## methylated amorphous SiO2 with 2.8 × 10¹⁴ Si-CH3/cm² and 1.4 × 10¹⁴ OH/cm² (SiOCH model), SiH3(NSi2H6) adsorbed, 1.45 nm² supercell
rev-vdW-DF2//r2SCAN+rVV10 results
remark: not checked against measurements; one patch of a glass that a learned potential made; the slab may have a lower form
non-dissociative adsorption energy (negative if bound): -0.54 eV

## B3-type AlN with In at 41.7% cation-site occupancy, zero stress, one Al28In20N48 special quasirandom structure (SQS)
DFT (PBEsol) results
remark: not checked against measurements
E − E_wz: 5.5 meV per formula unit

## clean (111) surface of copper, reaction HfCp(NMe2)3 → C11H22HfN3* + H* (by C-H scission; HfCp(NMe2)3 = (cyclopentadienyl)tris(dimethylamido)hafnium), 0.88 nm² supercell
r2SCAN+rVV10 results
remark: not checked against measurements
reaction energy to the adsorbed products, relative to the separated reactants: -0.87 eV

## orthorhombic TiSi2 (titanium disilicide) in Fddd, no. 70, interstitial Si (Si_i), Si-Si dumbbell interstitial at an Si site, most stable configuration found, cell setting a < b < c
r2SCAN + dilute-defect thermodynamics results
remark: not checked against measurements
E_f^eff (300 °C, stoichiometric): 2.34 eV
Arrhenius formation energy at 300 °C in Si-rich material (0.2 at.% excess Si): 1.27 eV
Arrhenius formation energy at 300 °C in Ti-rich material (0.2 at.% excess Ti): 3.12 eV

## beta-trisilicon tetranitride, Pd_i migration, path: the lowest for long-range travel along one line, charge 0
DFT (PBEsol) results
remark: not checked against measurements
ΔP_min, lowest principal value of the transition-state elastic dipole tensor less the orientational average of the ground-state one (P > 0 for expansion): -1.4 eV
second-largest eigenvalue of the migration dipole tensor P_sad − ⟨P_gs⟩, ground state averaged over its orientations, positive sign for dilation: 0.9 eV
maximum eigenvalue of the elastic dipole difference P_saddle − ⟨P_gs⟩, with ⟨ ⟩ the average over orientations (positive = expansive): 0.9 eV

## an antiparallel bilayer of HfS2 on ZrS2 in AbC AcB stacking, sites lettered from the bottom, anions in capitals, strained to a common lattice
optB86b-vdW results
remark: not checked against measurements
valence band maximum with respect to the top-surface vacuum level: -6.447 eV
conduction band minimum relative to the top vacuum level: -5.418 eV

## gaseous Mo(PF3)5, name: pentakis(trifluorophosphine)molybdenum
ωB97X-D3(BJ) results
zero-point energy: 1.497 eV

## bare monoclinic HfO2(001), surface O atom (bonded to 4 Hf; 2.6 Å below the surface's top heavy atom; one of 4 alike)
r2SCAN+rVV10 results
remark: the surface is metastable, as it has a lower form
shortest O–Hf bond length: 2.06 Å
max. O-Hf bond distance: 2.52 Å

## the gas-phase dissociative ionization e⁻ + RhCp(C2Me2) → RhCp⁺ + MeC≡CMe + 2 e⁻, C2Me2: 2-butyne
ωB97M-V//ωB97X-D3(BJ) results
remark: not checked against measurements
thermochemical threshold at 0 K: 8.86 eV

## CHCHCHCHCH on Ni-terminated δ-Ni2Si(100), indexed with b < a < c
RPBE//rev-vdW-DF2 results
remark: the same calculation in rev-vdW-DF2 missed its lab check
formation energy (reference species: CH4(g), H2(g)): 7.08 eV

## tetragonal WSi2 (tungsten silicide) in I4/mmm, no. 139, freestanding 0.91 nm thick membrane with (110) surface orientation, made, d = 4 ML, current parallel to [1-1-1], T = 300 K
PBEsol on rescaled r2SCAN geometries results
remark: not checked against measurements
ballistic conductance per unit width for a Fermi level shift of -0.2 eV: 9.49 G₀/nm
ballistic conductance per unit width for a Fermi level shift of -0.1 eV: 8.15 G₀/nm
ballistic conductance per unit width for a Fermi level shift of +0.1 eV: 5.38 G₀/nm
ballistic conductance per unit width for a Fermi level shift of +0.2 eV: 5.51 G₀/nm

## silicon (100)-(2×1) with a single hydrogen on each dimer atom, after 0.8 H per nm² are replaced by iodine, 1.18 nm² surface cell
rev-vdW-DF2//r2SCAN+rVV10 results
remark: r2SCAN+rVV10 missed its lab check on level shifts
ΔV_vac relative to the unmodified surface, referenced to the bulk-like potential in the slab interior: 0.18 eV

## gaseous HfH(NMe2)⁻, anion of: (dimethylamido)hydridohafnium
ωB97M-V//ωB97X-D3(BJ) results
ground state multiplicity M: 2

## rutile stannic oxide in P4_2/mnm, no. 136, Ga-Sb pair (Ga_Sn–Sb_Sn), defect charge of 0
r2SCAN meta-GGA results
remark: such values missed their lab check, which had only other elements
Sn 3d XPS binding energy shift from the pristine host (initial-state approximation, one atom 4.7 Å away from the defect center): -0.15 eV
Sn 3d XPS binding energy shift from the pristine host (initial-state approximation, one atom 4.8 Å away from the defect center): 0.24 eV

## cubic RuAl (ruthenium monoaluminide) in Pm-3m, no. 221, Mn substituting for Al at the (110) antiphase boundary, R = 1/2[1-11], after in-plane sliding away from the ideal structure
r2SCAN meta-GGA results
nearest-neighbor distance of Mn on the site nearest the fault plane: 2.547 Å
nearest-neighbor distance of Mn far from the fault: 2.571 Å
relaxation volume far from the fault: -0.2 Å³

## appearance of F⁺ from gaseous GeFBr3 under electron impact (co-products: GeBr3 + 2 e⁻)
r2SCAN-D4//ωB97X-D3(BJ) results
remark: not checked against measurements
thermochemical threshold at 0 K: 22.37 eV

## gas-phase dissociation HfCl3(NEtMe) → HfCl2(NEtMe) + Cl
PBE0-D3(BJ)//ωB97X-D3(BJ) results
remark: not checked against measurements
bond dissociation energy (BDE) at 0 K: 5.28 eV

## the first transition state in the aqueous cleavage of the Si-N bond of Si(OH)3-NHCH3 (a cluster model of SiCN) by HF, 3 further explicit waters, etchant at 1 mol/L, associative path; at this point: Si-F forms
ωB97M-V/SMD//B3LYP-D4 results
Wiberg bond index of the Si–N bond to the leaving group: 0.50
IAO partial charge of the central Si: 1.89 e
net atomic charge of the leaving N from IAO population analysis: -0.63 e
Wiberg bond order of the Si–F bond being formed: 0.17

## layered hexagonal (held flat) GaN with Zn on 6.25% of the cation sites and Mo on 2.08% of the cation sites, stress-free, one quasi-random Ga44Zn3MoN48 cell
r2SCAN meta-GGA results
remark: not checked against measurements
E − E_wz: 434.4 meV per formula unit

## gas-phase dissociative electron attachment e⁻ + HiPr-amd → iPr-amd⁻ + H, parent molecule: N,N'-diisopropylacetamidine
r2SCAN-D4//ωB97X-D3(BJ) results
remark: not checked against measurements
thermochemical threshold at 0 K: 2.06 eV

## the gas-phase dissociative electron attachment e⁻ + MoO2Cl2 → MoO2Cl + Cl⁻
r2SCAN-D4//ωB97X-D3(BJ) results
remark: not checked against measurements
thermochemical threshold at 0 K: 0.81 eV

## gaseous VOBr3, name: tribromooxovanadium
ωB97M-V//ωB97X-D3(BJ) results
weight of V-centered 3d orbitals in the relaxed anion's excess-electron orbital: 71 %
weight of Br-centered 4p orbitals in the relaxed anion's excess-electron orbital: 24 %
excess-electron orbital RMS radius (optimised anion): 1.5 Å

## substitutional B on the Al site at the 180° domain wall lying in the (10-10) plane of wurtzite AlN, IDB*-type zigzag wall, +2% biaxial c-plane strain, defect charge 0, wall area per defect 93 Å²
r2SCAN on r2SCAN+rVV10 geometries results
remark: not checked against measurements
defect–wall interaction energy, with attraction counted as positive: 0.098 eV
abs(ΔE) between the two domains: 0.000 eV

## W3Ni2N in P4132, r2SCAN structure
LAK results
mean Fermi velocity v_F: 1.86 ×10⁵ m/s

## the reaction Al(CH3CH(CH2)CH3)Cl2* → Al(CH3CH(CH2)CH3)Cl* + Cl* on Al/Rh-terminated RhAl(110)
r2SCAN+rVV10//rev-vdW-DF2 results
remark: the same calculation in rev-vdW-DF2 missed its lab check; no saddle was found on the path; the top lies below the separated reactants or products
top of the proposed energy profile, referenced to the adsorbed reactant: -0.01 eV
peak energy of the proposed reaction pathway with respect to the gaseous reactant: -2.27 eV

## D513 Ni2Al3(11-20) / 7.4 Cl atoms per nm² / D513 Ni2Al3(11-20) junction, stacking from bottom to top, close-packed rows parallel
DFT (PBEsol) results
remark: the same calculation in r2SCAN missed its lab check; an idealized interface; a lower structure may exist
W_sep at the weakest cut: 0.96 J m-2

## decomposition of adsorbed SiI2OC(CH3)(CHC(CH3)(O)) to adsorbed SiIOC(CH3)(CHC(CH3)(O)) and an adsorbed iodine atom on the silicon-terminated (011) surface of PtSi (indexed with b < a < c)
harmonic transition-state theory on RPBE//rev-vdW-DF2 results
base-10 logarithm of the forward reaction rate constant in s⁻¹ at 200 °C: 10.6
base-10 logarithm of the forward reaction rate constant in s⁻¹ at 300 °C: 11.0
base-10 logarithm of the forward reaction rate constant in s⁻¹ at 400 °C: 11.3
log10 of the reverse rate constant in s⁻¹ at 300 °C, per site at unit coverages: 6.1

## adlayer of Me-amd on Sc/Si-terminated ScSi(010) (axes c < a < b), 1.16 nm² cell, Me-amd: N,N'-dimethylacetamidinate
optB88-vdW//rev-vdW-DF2 results
remark: not checked against measurements
mean formation energy per adsorbate at 0.9 per nm², referenced to CH4(g), NH3(g) and H2(g): 1.77 eV
mean formation energy per adsorbate at 1.7 per nm², referenced to CH4(g), NH3(g) and H2(g): 1.66 eV
mean formation energy per adsorbate at 2.6 per nm², referenced to CH4(g), NH3(g) and H2(g): 1.64 eV
mean formation energy per adsorbate at 3.4 per nm², referenced to CH4(g), NH3(g) and H2(g): 1.62 eV

## amorphous-phase InGaZnO4, one He atom, at one supercell's bottleneck, ringed by 2 Ga, 2 Zn and 4 O atoms and centred 1.26 Å from the nearest atom of the empty host, with a closest He–O contact of 2.07 Å
r2SCAN+rVV10 results
remark: a learned potential made the glass; bonds of the glass change; the energy may include a settling of the glass
hop distance over the barrier: 3.3 Å
largest net host-atom displacement for the hop across the barrier: 0.2 Å
activation energy for that single hop out of the shallower well (coarser computational settings): 0.34 eV
hopping barrier for that one jump from its deeper minimum, using coarser settings: 1.09 eV

## amorphous 1:3:2 indium-gallium-zinc oxide, O atom (bonded to 1 In, 1 Ga and 2 Zn; to 1 In, 1 Ga and 1 Zn without the defect; 3.08 Å from the defect) at an O vacancy (charge 0; the missing O was bonded to 1 In and 2 Ga; nearest metals Ga at 1.5 Å, Ga at 1.6 Å, In at 2.7 Å, Zn at 3.3 Å and In at 3.5 Å)
r2SCAN meta-GGA results
remark: not checked against measurements; a learned potential made the glass; with the core hole its sign may differ
O 1s binding energy shift without final-state effects, relative to the O average in the defect-free film: -0.24 eV
defect-induced initial-state shift in the O 1s binding energy of the same atom: -0.12 eV

## isolated Na⁰–Ir⁰ atom pair, lowest-energy state found, ratio of the interatomic potential to the unscreened nuclear repulsion
scalar-relativistic r2SCAN results
remark: not checked against measurements
interatomic screening function at 0.25 Å separation: 0.165
interatomic screening function at 0.3 Å separation: 0.126
interatomic screening function at 0.35 Å separation: 0.0987
interatomic screening function at 0.4 Å separation: 0.0786
interatomic screening function at 0.45 Å separation: 0.0633
interatomic screening function at 0.5 Å separation: 0.0511

## vacancy-compensated La-doped Hf0.5Zr0.5O2 in the antipolar Pbca structure, 12.5% La on cation sites, 3.12% V_O on O sites, zero stress, one Hf14Zr14La4O62 special quasirandom structure (SQS)
r2SCAN+rVV10 results
average effective coordination number of La: 7.0
mean bond length of lanthanum atoms: 2.424 Å
average effective coordination number of Hf: 6.6
mean bond length of hafnium atoms: 2.130 Å
average effective coordination number of Zr: 6.5
mean bond length of zirconium atoms: 2.141 Å